compound; symmetry; theory; remark; result
Ag2GeTeO6; P-31c, no. 163; r²SCAN; -; "maximum phonon wavenumber 694 cm-1; phonon band centre 346 cm-1; ΘD from the first moment of the phonon DOS 663 K; largest phonon band gap 57 cm-1; phonon zero-point energy EZP 64.3 meV atom⁻¹; specific isochoric heat capacity cv at T = 298 K 0.373 kJ/(kg K)"
GaAlSbAs; R3m, no. 160; r²SCAN+rVV10; may be too low, without LO-TO splitting; maximum phonon wavenumber 373 cm-1
PdGeSeS2; C2/m, no. 12; r²SCAN+rVV10; -; "maximum phonon wavenumber 419 cm-1; highest LO phonon frequency at Γ 416 cm-1; phonon band centre 210 cm-1; ΘD from the first moment of the phonon DOS 404 K; largest phonon band gap 21 cm-1; phonon zero-point energy EZP 39.1 meV atom⁻¹"
1T-TiSe2; -; r²SCAN+rVV10; "has imaginary modes; may be too low, without LO-TO splitting"; maximum phonon wavenumber 320 cm-1
SrTe2; I4/mcm, no. 140; r²SCAN+rVV10; -; "maximum phonon wavenumber 183 cm-1; phonon band centre 96 cm-1; ΘD from the first moment of the phonon DOS 184 K; largest phonon band gap 23 cm-1; phonon zero-point energy EZP 17.9 meV atom⁻¹; specific isochoric heat capacity cv at T = 298 K 0.214 kJ/(kg K)"
Rb2CeSc2S6; C2/m; r²SCAN+rVV10; -; "maximum phonon wavenumber 346 cm-1; highest LO phonon frequency at Γ 346 cm-1; phonon band centre 184 cm-1; ΘD from the first moment of the phonon DOS 354 K; largest phonon band gap 0 cm-1; phonon zero-point energy EZP 34.3 meV atom⁻¹"
CsTmCoS3; Cmcm, no. 63; r²SCAN+rVV10; -; "maximum phonon wavenumber 344 cm-1; highest LO phonon frequency at Γ 344 cm-1; phonon band centre 178 cm-1; ΘD from the first moment of the phonon DOS 341 K; largest phonon band gap 54 cm-1; phonon zero-point energy EZP 33.1 meV atom⁻¹"
GdWO4Br; P-1, no. 2; r²SCAN; -; "maximum phonon wavenumber 996 cm-1; highest LO phonon frequency at Γ 991 cm-1; phonon band centre 316 cm-1; ΘD from the first moment of the phonon DOS 606 K; largest phonon band gap 334 cm-1; phonon zero-point energy EZP 58.8 meV atom⁻¹"
K2CaThSe4; P2/m, no. 10; r²SCAN+rVV10; -; "maximum phonon wavenumber 241 cm-1; highest LO phonon frequency at Γ 241 cm-1; phonon band centre 127 cm-1; ΘD from the first moment of the phonon DOS 244 K; largest phonon band gap 0 cm-1; phonon zero-point energy EZP 23.6 meV atom⁻¹"
BaZn2Sn2O7; I4/mmm; r²SCAN; -; "maximum phonon wavenumber 775 cm-1; highest LO phonon frequency at Γ 775 cm-1; phonon band centre 303 cm-1; ΘD from the first moment of the phonon DOS 582 K; largest phonon band gap 21 cm-1; phonon zero-point energy EZP 56.4 meV atom⁻¹"
CsLiCl2; C2/c, no. 15; r²SCAN+rVV10; -; "maximum phonon wavenumber 437 cm-1; highest LO phonon frequency at Γ 437 cm-1; phonon band centre 168 cm-1; ΘD from the first moment of the phonon DOS 322 K; largest phonon band gap 109 cm-1; phonon zero-point energy EZP 31.2 meV atom⁻¹"
Ba4Sb2O; I4mm, no. 107; r²SCAN+rVV10; -; "maximum phonon wavenumber 350 cm-1; highest LO phonon frequency at Γ 260 cm-1; phonon band centre 105 cm-1; ΘD from the first moment of the phonon DOS 202 K; largest phonon band gap 31 cm-1; phonon zero-point energy EZP 19.6 meV atom⁻¹"